Formula	System	Functional	Remark	Vacancy binding energy, E_b, with a neighbouring Hf vacancy (positive if attractive) [eV]	Vacancy-hop activation energy relative to Hf self-diffusion (migration barrier difference minus binding energy) [eV]
Rh on Hf's site in amorphous Hf41Si11N48	mean over sites	RPBE on r²SCAN geometries	not checked against measurements; a learned potential made the glass; some hops don't start from their lowest state; only 1 site gave a value; sites were chosen for an easy hop of the host's atom	-0.32	-0.72